First-principles data

formula  space group  case  method  remark  ionization potential [eV]
In₄Se₃S  -  P_S (site 2 of 2) in a sheet, on 1 of 4 sublattice sites  HSE12s  -  6.4
Na₂TlPS₄  I-42m, #121  (100) surface plane, d_slab = 3.5 Å  r2SCAN meta-GGA  -  5.8
Sb₂SSe₂  R3m, #160  nanosheet, 2-layer  HSE06+D3  doubtful  6.1
In₂HfO₅  -  (001) surface slab, about 11 Å thick, orientation given in the ordered crystal's axes, with gallium in place of the outermost indium  rev-vdW-DF2  -  7.1
GeSi5  P2/c  (001) surface, 4.1 Å film, hydrogen-capped  SG4  -  5.6
La₂OSe₂  Cmc2₁, #36  (110) surface plane, d_slab = 8.0 Å  r2SCAN meta-GGA  -  5.5
CeTeCl  -  (001) surface slab, thickness ≈ 8 Å  HSE06 hybrid DFT  -  6.3
Fr₂SnI₄  -  (100) surface slab, about 12 Å thick, orientation given in the ordered crystal's axes, with bromine in place of the outermost iodine  SCAN+rVV10  -  4.9
Al5P3As2  Cm  (010) surface, 3.9 Å film  WC  -  5.8
RhTeBr  P2₁/m, #11  nanosheet, 1 ML  DFT-LDA  -  6.0
CdSn₄Se₅  I4/m, #87  (100) surface plane, d_slab = 18.6 Å  DFT (PBEsol)  -  4.2
WMoTe₃Se  -  nanosheet  PBE0@PBE  doubtful  5.2